ωB97M-V//ωB97X-D3(BJ) run on the gas-phase dissociative ionization e⁻ + ScCl2(NiPr2) → ScCl2⁺ + NiPr2 + 2 e⁻ (remark: not checked against measurements) finished: thermochemical threshold energy at 0 K = 11.12 eV
DD-PBE0 on HSE06 geometries run on 4H-silicon carbide, scandium-oxygen pair (Sc_Si–O_i), 4H polytype, charge +1, spin 1, on the quasi-cubic site of Si, about C1 symmetry, nucleus: Sc with 1 O at 2.03 Å and 5 C at 2.08 to 2.63 Å, part of the defect, 2.48 Å from the atom with the most spin (remark: transition-metal guests' couplings missed their lab check; the ground state is unsure; the orbital term is left out, and may be large) finished: isotropic ⁴⁵Sc hyperfine coupling a = -14.4 MHz, axial ⁴⁵Sc hyperfine coupling b (A∥ = a + 2b) = 14.9 MHz
DD-RSH-CAM run on MgZnSe2 (P-4m2), titanium dopant on a zinc site (Ti_Zn), ordered alloy (remark: this method missed its lab check on levels) finished: emission width at 300 K (hole capture at charge 0) = 0.38 eV
optB88-vdW//rev-vdW-DF2 run on step MoOCl4* + SiI3* → MoOCl3* + SiClI3* on the Mo/Si-terminated (110) facet of tetragonal MoSi2 (remark: the same calculation in rev-vdW-DF2 missed its lab check; close to its periodic image, so may depend on the cell's size) finished: activation barrier from the separately adsorbed reactants = 0.91 eV
r2SCAN+rVV10 run on GeAsSe (Pnna), interstitial oxygen (O_i) (remark: the guest may have taken a host atom's site) finished: distance from the O atom to its nearest neighbour, Ge (charge +2) = 1.81 Å
HISS + one-dimensional multiphonon theory with HSE06 coupling run on m-hafnium oxide, vacancy-hydrogen pair (V_O–H_i), O site with Hf coordination number 3 and average bond distance 2.08 Å, supercell moment 0 μB for charge +3, 1 μB for charge +2 (remark: one charge is never the lowest (negative U); the pair isn't bound at some charges; from an extrapolated curve; other routes probably dominate; such values missed their lab check badly, and real capture can be far faster) finished: direct multiphonon capture cross-section at 300 K (electron capture at charge +3) = 9.1e-17 cm²
r²SCAN run on Mg-doped 3C-SiC (F-43m, 7.6×10²⁰ cm⁻³, 1.56% of Si sites substituted), neutral impurities periodically arranged on sites of -43m symmetry, cell dimensions from r2SCAN for the undoped crystal (remark: not checked against measurements) finished: mean nearest-neighbor distance of Mg = 2.096 Å, displacement of Mg from the lattice site = 0.00 Å, magnetic moment per dopant = 2 μB, mean nearest-neighbor distance of the replaced atom in the undoped host = 1.887 Å
HSE run on an N vacancy with added H near the interface of SiO2 on GaN(1-100), 0.5 Å into the GaN from interface 1 (remark: one site in one model; its depth differs with its charge) finished: net spin moment (charge state +1) = 1 μB, length of the H atom's shortest bond, to Si (charge state +1) = 1.448 Å, intrinsic atomic orbital (IAO) charge of the H atom (charge state +1) = -0.22 e, largest Hirshfeld spin of one atom, on Ga (charge state +1) = 0.53 μB
PBEsol ΔSCF on r2SCAN+rVV10 geometries run on bare Al(111), Cl atom (bonded to Si; one of 4 alike) of intact adsorbed Si2Cl6, coverage 0.91 per nm² (remark: not checked against measurements; partly dissociated, with a bond stretched by over 18%; at best metastable, as a reacted form is lower; a charge-transfer final state, so the main line may lie higher) finished: core-level Cl 2p3/2 binding-energy shift (relative to Cl bonded to Si in gaseous Si2Cl6, after adding the adsorbate-free surface's work function) = -2.43 eV
PBEsol ΔSCF on HSE06 geometries run on coherently strained Al0.25Ga0.75N on GaN(0001), Al atom (bonded to 3 N at 1.86 Å; 2.1 Å from the defect's centre; 4.0 Å into the Al0.25Ga0.75N from the interface at the Ga face (0001) of GaN) at an N vacancy (charge +1; 6.1 Å into the Al0.25Ga0.75N from the interface at the Ga face (0001) of GaN) in a stack (remark: atoms' shifts narrowly missed their lab check; one small model of the interface; the alloy is an ordered stand-in; the frozen core made Al's shifts 12% off in test molecules) finished: core-level Al 2p binding-energy shift (relative to the same atom without the defect) = 0.79 eV, initial-state part of the Al 2p shift (relative to the same atom without the defect) = 1.10 eV, final-state (screening) part of the Al 2p shift (relative to the same atom without the defect) = -0.31 eV
HSE run on Si2N2O (Cmc21), Sc on Si's site, charge 0, spin 1/2, about C1 symmetry, nucleus: N with 2 Si at 1.66 to 1.68 Å and 1 Sc at 1.99 Å, 3.04 Å from the atom with the most spin finished: net p spin on the atom (in its PAW sphere) = 0.026 electrons
HSE run on an O vacancy near the interface of amorphous Al2O3 on amorphous InGaZn4O7, 0.7 Å into the amorphous Al2O3 from interface 1, total charge +2, reaction: H in the O vacancy + H on a nearby anion → the vacancy + H2 (remark: one path at one site in one model; the H2 is bound to the site; the top is that of the reactants' approach, before the bond breaks; the reactants have a lower arrangement; not checked against measurements) finished: forward barrier = 0.02 eV
r2SCAN+rVV10 on rescaled rev-vdW-DF2 geometries run on Zn substituting for one Al atom in the outermost atomic layer of Al-terminated NiAl(100) (remark: the same calculation in rev-vdW-DF2 missed its lab check on pure metals) finished: segregation energy (from the like site 5.7 Å deep, negative if this site is favored) = -0.72 eV
r2SCAN+rVV10 run on Ge(100)-(2×1), with one H on each dimer atom, reaction Ge-H* + ZrCp(NMe2)3 → Ge-Zr(C5H5)(NMe2)2* + HNMe2 (ligand exchange on a hydrogen-ended surface), 1.28 nm² cell finished: H-N distance at the transition state (a bond that the reaction forms) = 1.49 Å, Zr-Ge distance at the transition state (a bond that the reaction forms) = 4.50 Å, Ge-H distance at the transition state (a bond that the reaction breaks) = 1.73 Å, Zr-N distance at the transition state (a bond that the reaction breaks) = 2.17 Å, lower bound on the transition state's imaginary frequency = 722 cm-1
harmonic transition-state theory on optB88-vdW//rev-vdW-DF2 run on NbCl5* → NbCl4* + Cl* on H-precovered, Si-terminated NbSi2(10-12) (9.8 H/nm²), lateral cell area: 1.53 nm² (remark: the same calculation in rev-vdW-DF2 missed its lab check on clean surfaces' barriers; the surface itself rearranges; the layer rearranges into a higher form than its reference, and a lower one may exist; may be too fast, as any rise to the separated fragments isn't counted) finished: log10 of the forward rate constant in s⁻¹ (200 °C) = 10.5, log10 of the forward rate constant in s⁻¹ (300 °C) = 10.9, log10 of the forward rate constant in s⁻¹ (400 °C) = 11.2, log10 of the reaction probability per collision from the gas (300 °C, if the layer doesn't block it) = 0.0
HSE run on aluminum nitride, potassium dopant on an aluminum site (K_Al), charge +1, spin 3/2, about C3v symmetry, nucleus: N with 3 Al at 1.82 to 1.83 Å and 1 K at 2.39 Å, 3.78 Å from the atom with the most spin (remark: a state with opposed spins is lower; the ground state is unsure) finished: isotropic ¹⁴N hyperfine coupling a = 0.50 MHz, axial ¹⁴N hyperfine coupling b (A∥ = a + 2b) = 0.70 MHz, quadrupole coupling eQVzz/h of ¹⁴N = -0.65 MHz, field-gradient asymmetry η = 0.00, net spin on the atom (in its Voronoi cell) = 0.037 electrons, net s spin on the atom (in its PAW sphere) = 0.001 electrons
HSE06-D3(BJ)//r2SCAN+rVV10 run on amorphous SiO2 with 4.1×10¹⁴ F atoms/cm², ligand transfer F* + AlCl3 → Cl* + AlFCl2, which hands Cl to a top Si atom (originally bonded to 3 O and 1 F), A = 1.45 nm² per surface cell (remark: not checked against measurements; one patch of a glass that a learned potential made; the surface is metastable, as it has a lower form) finished: adsorption energy before reaction (negative if bound) = -0.94 eV, reaction energy (from the separated reactants to the separated products) = 0.31 eV, reaction energy (from the separated reactants to the adsorbed products, before desorption) = -0.67 eV, desorption energy of the gaseous product = 0.99 eV
BEEF-vdW on rescaled rev-vdW-DF2 geometries run on N diffusion away from the bulk at the Si-terminated PtSi(011) surface, cell convention b < a < c, N, 1.3 nm⁻², most stable site with depth d ≤ 2.37 Å → most stable site on the surface (remark: not checked against measurements; a whole plane shifted sideways, so it may depend on the slab's size; the saddle leads to a state with a displaced host atom; not the effective barrier, as the route passes a lower minimum that would trap the atom) finished: energy of the saddle point relative to the starting site (without zero-point energy) = 1.35 eV
ωB97M-V/SMD//B3LYP-D4 with 12 explicit outer waters and a learned potential's vibrations run on aqueous conversion of [Ti(C2H3O2)(H2O)5]²⁺ (pentagonal bipyramidal, doublet, ligand bound by 2 carboxyl O) to [Ti(C2H3O2)(H2O)5]²⁺ (octahedral, doublet, ligand bound by 1 carboxyl O), ligand, in any protonation state: acetate (remark: not checked against measurements; unsure by about 10 kJ/mol) finished: standard Gibbs energy change at 25 °C = 1.0 kJ/mol
r²SCAN run on molybdenum mononitride (Pnma), interstitial sulfur (S_i), a further low-energy defect structure, host N dislodged to an off-lattice position by S taking its site, 6 Mo and 7 N around the S atom, which lies 0.08 Å from the closest ideal N site (remark: not checked against measurements; the small cell strains the interstitial, raising its energy) finished: relative energy (above r2SCAN's most stable site, which has S next to 6 Mo and 7 N, host N displaced off the lattice sites; without zero-point energy) = 0.07 eV
RPBE ΔSCF on r2SCAN+rVV10 geometries run on O-covered Mo(110) (0.50 ML, threefold sites, 2×1), W atom (bonded to 5 Cl, and to O of the surface) of intact adsorbed WCl5, coverage = 0.89/nm2 (remark: not checked against measurements; partly dissociated, with a bond stretched by over 18%; at best metastable, as a reacted form is lower; about the mean of a spin-split line; may include a change of magnetic state; less sure for a transition metal in a compound) finished: core-level W 4f7/2 binding-energy shift (relative to W bonded to 6 F in gaseous WF6, after adding the adsorbate-free surface's work function) = -7.85 eV
r2SCAN ΔSCF on r2SCAN+rVV10 geometries run on (001)-oriented anatase TiO2 after surface hydroxylation (4.7 × 10¹⁴ terminal OH groups/cm²), N atom (bonded to 2 C and Si, and to Ti of the surface) of intact adsorbed trimethyl(pyrrolidino)silane, coverage = 0.78/nm2 (remark: not checked against measurements; the real surface's full reconstruction is left out; at best metastable, as a reacted form is lower) finished: core-level N 1s binding-energy shift (relative to N bonded to 2 C and Si in gaseous SiMe3(NC4H8)) = 0.54 eV, initial-state part of the N 1s shift (relative to N bonded to 2 C and Si in gaseous SiMe3(NC4H8)) = 2.19 eV, final-state (screening) part of the N 1s shift (relative to N bonded to 2 C and Si in gaseous SiMe3(NC4H8)) = -1.65 eV
HSE run on monoclinic (P21/c) Hf0.5Zr0.5O2 with Sc on 12.5% of the cation sites and W on 6.25% of the cation sites, stress-free, one quasi-random Hf13Zr13Sc4W2O64 cell (remark: not checked against measurements) finished: mean optical permittivity = 4.47
optB86b-vdW run on bilayer of BiTeI (Te-Bi-I from the bottom) in AbC CaB stacking, bottom-up stacking notation, uppercase anions (remark: not checked against measurements; sensitive to the choice of valence shells) finished: energy relative to AbC AbC stacking = 99.31 meV per unit cell, interlayer spacing between the facing atomic planes = 3.970 Å
r2SCAN with semicore states run on amorphous In-Ga-Zn oxide (In:Ga:Zn = 1:3:6), Zn atom (bonded to 5 O at 1.94 to 2.28 Å), defect-free, quenched sample 5 (remark: such values missed their lab check; a learned potential made the glass) finished: quadrupole coupling C_Q of ⁶⁷Zn = -21.1 MHz
HISS run on normal Ga-O bond in the near-interface region of Al2O3 on Al0.25Ga0.75N(0001), 0.1 Å into the amorphous Al2O3 from interface 1, the Ga face, (0001), of Al0.25Ga0.75N against Al2O3, total charge 0, reaction: Ga-O + H2 → Ga-H + H-O (remark: one path at one site in one model; not checked against measurements) finished: forward barrier = 0.83 eV, reverse barrier = 0.47 eV, reaction energy (final less initial state) = 0.36 eV
DD-PBE0 run on H interstitial in amorphous In-Sn-Zn-O (In:Sn:Zn = 3:1:2) (remark: a learned potential made the glass; not checked against measurements; some of its traps are shallow in r2SCAN, and may ionise in a larger cell) finished: standard deviation over sites of the transition level (+1/-1) = 0.15 eV, standard deviation over sites of the transition level (+1/-1, after any downhill hop at each charge) = 0.14 eV
r2SCAN+rVV10//rev-vdW-DF2 run on the reaction WO2Cl2(g) + 3 HCOOH(g) → W(s) + 3 CO2(g) + 2 HCl(g) + 2 H2O(g) (remark: this method missed its lab check, putting depositions too far uphill) finished: electronic reaction energy = 0.77 eV, reaction free energy with each gas at 1 bar (200 °C) = -1.15 eV, reaction free energy with each gas at 1 bar (300 °C) = -1.51 eV, reaction free energy with each gas at 1 bar (400 °C) = -1.87 eV
r²SCAN run on diffusion of the interstitial H along the coincidence interface of Si-terminated CoSi2(111) with β-Si3N4(0001), 4:1 lattice match, 0° rotation, strains of -1.2% and -1.2% in Si3N4 (remark: this method missed its lab check; an idealized interface; depends on the coverage, as the cell is narrow) finished: migration barrier (along [-101]) = 1.46 eV, migration barrier (along [1-21]) = 1.46 eV, migration barrier in the easiest direction minus the bulk's = 1.25 eV, migration barrier in the easiest direction minus the bulk's, plus the segregation energy = -0.30 eV
TASK on r2SCAN+rVV10 geometries run on short-circuited TiN(111)/Hf0.5Zr0.5O2(001)/TiN(111) capacitor with a polar Pca2_1 film and Ti-terminated electrodes, 8 cation planes thick, ordered alloy, rock-salt TiN strained to fit the film, abrupt single-domain model, polarization counted from cubic fluorite, with 1/2 O added for each outermost cation at its top interface, at the bottom electrode (remark: the same calculation in r2SCAN+rVV10 missed its lab check; electrons in the film probably pin an interface's barrier; includes any change in the interface's bonding) finished: change in the electron barrier on polarization switching (pointing away from the electrode minus toward it) = 0.59 eV
harmonic transition-state theory on optB88-vdW//rev-vdW-DF2 run on the reaction CH2NH2* → CH2NH* + H* on Al/Cu-terminated θ-CuAl2(101) (remark: the same calculation in rev-vdW-DF2 missed its lab check on barriers) finished: log10 of the forward rate constant in s⁻¹ (200 °C) = 3.0, log10 of the forward rate constant in s⁻¹ (300 °C) = 4.8, log10 of the forward rate constant in s⁻¹ (400 °C) = 6.1, log10 of the backward rate constant in s⁻¹ (300 °C, per site at unit coverages) = 3.0
harmonic transition-state theory on RPBE//rev-vdW-DF2 run on SiH3Cl* → SiH3* + Cl* on Ni/Si-terminated NiSi(111) with 1.9 acac per nm², 1.54 nm² cell, acac: acetylacetonate (remark: getting through the layer probably has a higher barrier; the reactant is unbound in this method, so this means little) finished: log10 of the forward rate constant in s⁻¹ (200 °C) = 6.8, log10 of the forward rate constant in s⁻¹ (300 °C) = 7.6, log10 of the forward rate constant in s⁻¹ (400 °C) = 8.1